Simulation summary

C3H10ClNO3 (No. 19) by r²SCAN+rVV10 → field gradient Vzz (N) 2.69 ×10²¹ V/m², field gradient's asymmetry (N) 0.25, quadrupole coupling size (N) 1.33 MHz, highest NQR line (N) 1.08 MHz, field gradient Vzz (Cl) 1.57 ×10²¹ V/m², field gradient's asymmetry (Cl) 0.81
La2Co3Al9 (No. 15) by r²SCAN → electrons per atom (filled shells, Al 3p) 2.1, band centre from the Fermi level (filled shells, Al 3p) -3.17 eV
C3H6N8 (No. 2) by HSE → calculated least direct gap 5.29 eV, calculated band gap with spin-orbit coupling 5.27 eV
La2Rh4CuSb3 (No. 115) by r²SCAN → shear modulus 37.4 GPa, Young's modulus 102 GPa, Poisson ratio 0.37, density 8.98 g/cm³, hydrostatic bulk modulus 128 GPa, universal anisotropy index 0.53
NiPt2B (Pnma) by r²SCAN → quadrupole coupling size (B) 0.560 MHz, highest NQR line (B) 0.285 MHz
SrMg5Br12 (No. 12) by r²SCAN+rVV10 → field gradient Vzz (Sr) 1.91 ×10²¹ V/m², field gradient's asymmetry (Sr) 0.01, quadrupole coupling size (Sr) 14.1 MHz, highest NQR line (Sr) 2.35 MHz
RbAc2AlS5 (No. 140) by r²SCAN+rVV10 → volume 26.1 Å³ per atom
Tb5As2O10Cl (No. 12) by r²SCAN → electron mass (at 5° from the normal to the ab plane) 0.88 m_e, electron mass (along b) 1.3 m_e, electron mass (at 5° from a) 4.5 m_e
MgZrAu4 (No. 12) by r²SCAN → states at the Fermi level per eV per atom of its element (Zr 4d) 0.81, states at the Fermi level per eV per atom of its element (Au 5d) 0.049
Rb2LiSnAs2 (No. 72) by r²SCAN+rVV10 → states at Fermi level with spin-orbit coupling 0.21 per eV per atom
NaLiGe2Br6 (C2/c) by r²SCAN+rVV10 → electron effective mass 1.00 electron masses
Eu2Au6Al3 (No. 167) by r²SCAN → site moments (Eu) 6.81 μB
Ca4BiAs2 (No. 122) by r²SCAN+rVV10 → calculated band gap with spin-orbit coupling 0.00 eV
Tl3La2AcSe6 (No. 12) by r²SCAN+rVV10 → energy above hull 12 meV/atom, cohesive energy 4.61 eV/atom, density 6.80 g/cm³, formation energy with spin-orbit coupling -1.603 eV/atom
Co3Be2Ge (P-3m1) by r²SCAN → formation energy -0.21 eV per atom
RbKZn2As2 (P-3m1) by r²SCAN+rVV10 shifted to the HSE06 gap → refractive index at long wavelengths 2.81, electronic permittivity 7.87, refractive index at 589 nm 3.02, birefringence at long wavelengths 0.863, birefringence at 589 nm 0.943, onset of direct absorption at 1 per μm 1.18 eV